Pt₄Se₃SO₁₆ [Imm2] by r²SCAN (remark: doubtful: the cell and its end members may not have kept one structure) → E_mix (ref. PtSeO₄ and PtSO₄, both Cmcm) 1.678 meV/atom